{"formula": "rock salt SnSe", "xc": "LDA (VWN)", "remark": "doubtful: it includes the strain energy of another functional's geometry", "total energy with respect to the Pnma structure [meV/atom]": -9.27}
{"formula": "orthorhombic TiSi", "sg": "Cmmm", "case": "Amm2 symmetry before relaxation", "xc": "SCAN", "remark": "doubtful: it includes the strain energy of another functional's geometry", "total energy with respect to the Pnma structure [meV/atom]": 260.4}
{"formula": "CaF2", "sg": "P4/mmm", "xc": "PW91", "total energy with respect to the Pnma structure [meV/atom]": 188.3}